Computed values

crystal & symmetry & system & method & remark & result \\
\hline
NaAlAsH & #186 & +1% [11$\bar{2}$0] uniaxial strain & PBEsol & without LO-TO splitting & highest phonon wavenumber at q = 0 (without LO–TO splitting) 1605 cm^-1 \\
VH & Cccm & on the lattice of TaH & HSE06 & - & electronic density of states near the Fermi level (within about 0.2 eV) 0.247 states/eV per atom; ⟨v$_{F}$⟩ 4.982 10⁵ m/s \\